crystal	space group	theory	theoretical density [g/cm³]	ΔE vs. competing phases [meV/atom]	atomisation energy per atom [eV/atom]
Be6Mg2PoTe7	P-4m2	r²SCAN+rVV10	4.98	47	3.45